{"formula": "MoTiV2O8 (010) surface", "sg": "Immm, orthorhombic", "case": "t_film = 9.8 Å", "xc": "r2SCAN", "mean distance to the nearest neighbour [Å]": 1.877, "distance between the film's outermost nuclei [Å]": 8.931, "shortest distance between two atoms [Å]": 1.781}
{"formula": "SrIn2Bi", "sg": "Pmmn", "case": "(100) surface, 4.9 Å film", "xc": "r2SCAN", "mean distance to the nearest neighbour [Å]": 3.312, "distance between the film's outermost nuclei [Å]": 4.009, "shortest distance between two atoms [Å]": 3.273}
{"formula": "Au2VNb2 (001) surface", "sg": "I4/mmm, tetragonal", "case": "t_film = 7.6 Å", "xc": "r2SCAN", "mean distance to the nearest neighbour [Å]": 2.784, "distance between the film's outermost nuclei [Å]": 6.098, "shortest distance between two atoms [Å]": 2.752}
{"formula": "Ni3K2S4 (010) surface", "sg": "Fddd, orthorhombic", "case": "t_film = 9.9 Å", "xc": "r2SCAN", "mean distance to the nearest neighbour [Å]": 2.377, "distance between the film's outermost nuclei [Å]": 8.376, "shortest distance between two atoms [Å]": 2.058}
{"formula": "GaInSc3N5 (010) surface", "sg": "Imm2, orthorhombic", "case": "t_film = 6.8 Å", "xc": "HSE06", "mean distance to the nearest neighbour [Å]": 2.182, "distance between the film's outermost nuclei [Å]": 4.628, "shortest distance between two atoms [Å]": 2.122}
{"formula": "Ga4Co2Zr3 (010) surface", "sg": "C2/m, monoclinic", "case": "t_film = 8.1 Å", "xc": "r2SCAN", "mean distance to the nearest neighbour [Å]": 2.446, "distance between the film's outermost nuclei [Å]": 6.775, "shortest distance between two atoms [Å]": 2.353}
{"formula": "W5Ir4Ni", "sg": "P4/mmm", "case": "(110) surface, 3.9 Å film", "xc": "r2SCAN", "mean distance to the nearest neighbour [Å]": 2.530, "distance between the film's outermost nuclei [Å]": 1.797, "shortest distance between two atoms [Å]": 2.418}
{"formula": "AlCaSiN3 (100) surface", "sg": "P2_1, monoclinic", "case": "t_film = 4.9 Å", "xc": "HSE06", "mean distance to the nearest neighbour [Å]": 1.861, "distance between the film's outermost nuclei [Å]": 3.826, "shortest distance between two atoms [Å]": 1.722}
{"formula": "CrPd2Au6", "sg": "C2/m", "case": "(010) surface, 6.0 Å film", "xc": "r2SCAN", "remark": "not the ground state", "mean distance to the nearest neighbour [Å]": 2.774, "distance between the film's outermost nuclei [Å]": 4.074, "shortest distance between two atoms [Å]": 2.665}
{"formula": "Mg3Y3CuSi2", "sg": "P-62m", "case": "(10-10) surface, 18.5 Å film", "xc": "r2SCAN", "mean distance to the nearest neighbour [Å]": 2.811, "distance between the film's outermost nuclei [Å]": 17.46, "shortest distance between two atoms [Å]": 2.683}
{"formula": "Mo8NbTa2 (100) surface", "sg": "C2/m, monoclinic", "case": "t_film = 7.8 Å", "xc": "r2SCAN", "mean distance to the nearest neighbour [Å]": 2.671, "distance between the film's outermost nuclei [Å]": 6.717, "shortest distance between two atoms [Å]": 2.636}
{"formula": "Cu2Y3 (110) surface", "sg": "Cmmm, orthorhombic", "case": "t_film = 8.5 Å", "xc": "r2SCAN", "mean distance to the nearest neighbour [Å]": 2.678, "distance between the film's outermost nuclei [Å]": 6.898, "shortest distance between two atoms [Å]": 2.495}
{"formula": "IrV2WO8 (100) surface", "sg": "Imm2, orthorhombic", "case": "t_film = 9.8 Å", "xc": "PBEsol", "mean distance to the nearest neighbour [Å]": 1.854, "distance between the film's outermost nuclei [Å]": 9.688, "shortest distance between two atoms [Å]": 1.692}
{"formula": "In3P2As", "sg": "C2", "case": "(100) surface, 18.9 Å film", "xc": "HSE06", "mean distance to the nearest neighbour [Å]": 2.559, "distance between the film's outermost nuclei [Å]": 17.47, "shortest distance between two atoms [Å]": 2.514}
{"formula": "RhIrTa (10-10) surface", "sg": "P6_3/mmc, hexagonal", "case": "t_film = 11.4 Å", "xc": "r2SCAN", "mean distance to the nearest neighbour [Å]": 2.531, "distance between the film's outermost nuclei [Å]": 9.944, "shortest distance between two atoms [Å]": 2.373}
{"formula": "Ti3TaIn2C2", "sg": "P3m1", "case": "(11-20) surface, 7.8 Å film", "xc": "r2SCAN", "mean distance to the nearest neighbour [Å]": 2.283, "distance between the film's outermost nuclei [Å]": 6.345, "shortest distance between two atoms [Å]": 1.996}